We ran rev-vdW-DF2 on NCO adsorbed on the Cu(111) surface and found that its shortest bond from adsorbate N to surface Cu is 2.04 Å, its N-C bond length within the adsorbate is 1.23 Å and its C-O bond length within the adsorbate is 1.18 Å.